First-principles data

r2SCAN+rVV10 on r2SCAN geometries predicts that the recoil ejection of Cl from the surface of initially bare amorphous InGaZnO$_4$, then with 0.9 HCl per nm² added (T = 0 K, cell area A = 1.16 nm², outward recoil ⊥ surface, outermost Cl bound to 2 substrate Zn atoms) (remark: not checked against measurements; not converged with the k-mesh; a learned potential made the glass) has an unrelaxed removal energy of neutral Cl (all atoms fixed) of 4.77 eV.
r2SCAN+rVV10 on r2SCAN geometries gives the recoil ejection of Ti from the surface of O-substituted TiN(100) (11.2 O per nm² on N sites), initially bare (Ti sitting 0.88 Å below the top atom, 5-fold coordinated to substrate O, kicked straight out along the normal, lateral cell area 0.71 nm², 0 K) (remark: not checked against measurements; the free atom's calculated spin isn't the real one's) an unrelaxed removal energy of neutral Ti (all atoms fixed) of 6.34 eV.
r2SCAN+rVV10 on r2SCAN geometries predicts that the recoil ejection of Br from the surface of bare p(2×2) buckled-dimer (100) surface of germanium modified by adding 3.1 HBr per square nanometer (momentum imparted along the outward normal to the topmost atom, Br, held to the surface by 1 Br-Ge bond, 1.28 nm² surface cell at 0 K) (remark: the same calculation in r2SCAN missed its lab check on differences between elements' cohesive energies) has an unrelaxed removal energy of neutral Br (all atoms fixed) of 3.40 eV.
DFT (r2SCAN) predicts that the recoil ejection of Zr from the surface of hydroxylated m-ZrO$_2$ (-111) bearing 4.5 bridge-bonded OH groups per nm² (Zr sitting 2.05 Å below the top atom, 6-fold coordinated to substrate O, kicked straight out along the normal, lateral cell area 1.33 nm², 0 K) (remark: not checked against measurements; the free atom's calculated spin isn't the real one's) has an unrelaxed removal energy of neutral Zr (all atoms fixed) of 23.43 eV.
PBEsol on r2SCAN geometries gives the recoil ejection of O from the surface of clean rutile TiO$_2$(110) surface (50° off-normal (outward) kick at a random open azimuth on the outermost O atom, 2-fold O-Ti bonded to the surface, 1.15 nm² surface cell at 0 K) (remark: not checked against measurements) an unrelaxed removal energy of neutral O (all atoms fixed) of 8.54 eV.
PBEsol on r2SCAN geometries predicts that the recoil ejection of F from the surface of rearranged form of amorphous Al2O3 with F (kick along the outward normal to the F atom, which has 2 F-Al bonds to the surface and lies 1.58 Å below the highest atom, 1.11 nm² cell at 0 K) (remark: not checked against measurements; a learned potential made the glass) has an unrelaxed removal energy of neutral F (all atoms fixed) of 7.79 eV.
DFT (r2SCAN) gives the recoil ejection of Ge from the surface of slab of Si$_{0.5}$Ge$_{0.5}$(100)-(2×1) with one H at each end of every surface dimer (outward normal kick, Ge site with 3 Ge-Ge and 1 Ge-Si bonds to the surface, 2.66 Å down from the uppermost atom, 1.22 nm² surface cell at 0 K) (remark: not checked against measurements) an unrelaxed removal energy of neutral Ge (all atoms fixed) of 7.79 eV.
PBEsol on r2SCAN geometries predicts that the recoil ejection of WCl from the surface of initially bare W(110), then modified (added Cl: 3.5 per nm²) (kick along the outward normal to the group WCl as a whole with ligands that it shared with its neighbours, which has 10 W-W and 2 Cl-W bonds to the surface and whose W lies 1.91 Å below the highest atom, 0.85 nm² cell at 0 K) (remark: the same calculation in r2SCAN missed its lab check on differences between elements' cohesive energies) has a ΔE for removal of neutral WCl to infinity (all atoms frozen) of 12.17 eV.
RPBE on r2SCAN geometries gives the recoil ejection of MoN from the surface of pristine Mo(110) after an uptake of 4.8 N atoms nm⁻² (MoN kicked as a unit along the outward surface normal, shared ligands included, bound by 10 Mo-Mo, 1 Mo-N and 2 N-Mo bonds, Mo 0.94 Å below the topmost atom, 0.84 nm² supercell, T = 0 K) (remark: the same calculation in r2SCAN missed its lab check on differences between elements' cohesive energies) a ΔE for removal of neutral MoN to infinity (all atoms frozen) of 10.13 eV.
PBEsol on r2SCAN geometries gives the recoil ejection of C from the surface of bare 4H-SiC(11-20) (kick along the outward normal to the C atom, which has 4 C-Si bonds to the surface and lies 1.56 Å below the highest atom, 1.07 nm² cell at 0 K) (remark: not checked against measurements) an unrelaxed removal energy of neutral C (all atoms fixed) of 12.00 eV.
DFT (r2SCAN) gives the recoil ejection of Zn from the surface of (10-10) surface of wurtzite ZnO, originally clean, then F-substituted (O replaced by 2 F, 0.7 per nm²) (kick along the outward normal to Zn, 2 Zn-O and 2 Zn-F bonds to the surface, 1.36 Å below the highest atom, 1.34 nm² cell at 0 K) (remark: not checked against measurements) an unrelaxed removal energy of neutral Zn (all atoms fixed) of 7.66 eV.
r2SCAN+rVV10 on r2SCAN geometries gives the recoil ejection of Ni from the surface of bare NiSi(010), in the setting Pnma, whose b is the shortest axis (outward normal kick, Ni site with 3 Ni-Ni and 4 Ni-Si bonds to the surface, 0.03 Å down from the uppermost atom, 1.13 nm² surface cell at 0 K) (remark: not checked against measurements) an unrelaxed removal energy of neutral Ni (all atoms fixed) of 6.17 eV.
r2SCAN+rVV10 on r2SCAN geometries predicts that the recoil ejection of Fe from the surface of pristine Fe(100) (Fe at the very top of the surface launched straight out along the normal, 9×Fe-Fe bonds, A = 0.65 nm², T = 0 K) (remark: the same calculation in r2SCAN missed its lab check on differences between elements' cohesive energies) has an unrelaxed removal energy of neutral Fe (all atoms fixed) of 5.70 eV.
HSE06 on r2SCAN geometries gives the recoil ejection of Si from the surface of Si(111), with one H on each top Si atom, then modified (added HCl: 2.6 per nm²) (kick along the outward normal to the Si atom and not to its ligands, which has 1 Si-Si and 3 Si-Cl bonds to the surface or its ligands and lies 0.82 Å below the highest atom, 1.15 nm² cell at 0 K) (remark: the same calculation in r2SCAN missed its lab check on differences between elements' cohesive energies) an unrelaxed removal energy of neutral Si (all atoms fixed) of 12.57 eV.
RPBE on r2SCAN geometries predicts that the recoil ejection of O from the surface of β-phase Ga$_2$O$_3$(010), clean and reconstructed (25° off-normal (outward) kick at a random open azimuth on the outermost O atom, 2-fold O-Ga bonded to the surface, 1.37 nm² surface cell at 0 K) (remark: not checked against measurements) has an unrelaxed removal energy of neutral O (all atoms fixed) of 5.84 eV.
HSE06 on r2SCAN geometries gives the recoil ejection of Mg from the surface of fluorinated MgO(111), with 13.1 bridging F per nm² (kick along the outward normal to the Mg atom, which has 3 Mg-O and 3 Mg-F bonds to the surface and lies 0.96 Å below the highest atom, 0.91 nm² cell at 0 K) (remark: not checked against measurements) an unrelaxed removal energy of neutral Mg (all atoms fixed) of 12.83 eV.
PBEsol on r2SCAN geometries gives the recoil ejection of HfF from the surface of initially bare amorphous HfO2, then modified (O replaced by 2 F: 7.5 per nm²) (kick along the outward normal to the group HfF as a whole, which has 6 Hf-F bonds to the surface and whose Hf lies 1.82 Å below the highest atom, 1.19 nm² cell at 0 K) (remark: not checked against measurements; a learned potential made the glass) a ΔE for removal of neutral HfF to infinity (all atoms frozen) of 21.75 eV.
DFT (r2SCAN) predicts that the recoil ejection of N from the surface of pristine Cu(111) after an uptake of 6.1 N atoms nm⁻² (N sitting 0.16 Å below the top atom, 4-fold coordinated to substrate Cu, kicked straight out along the normal, lateral cell area 0.66 nm², 0 K) (remark: this method missed its lab check on differences between elements' cohesive energies) has an unrelaxed removal energy of neutral N (all atoms fixed) of 5.35 eV.
DFT (r2SCAN) predicts that the recoil ejection of NH3 from the surface of rearranged form of amorphous Si3N4 with NH2 and NH, then modified (added HCl: 3.4 per nm²) (kick along the outward normal to the group NH3 as a whole, which has 1 N-Si bond to the surface and whose N lies 2.00 Å below the highest atom, 1.16 nm² cell at 0 K) (remark: not checked against measurements; a learned potential made the glass) has a ΔE for removal of neutral NH$_3$ to infinity (all atoms frozen) of 3.59 eV.